Q: What does r2SCAN meta-GGA give for the Mo$_6$InS$_8$(01$\bar{1}$2) surface (R$\bar{3}$) (terminated by S over half a plane of S and Mo)?
A: The workfunction is 5.36 eV.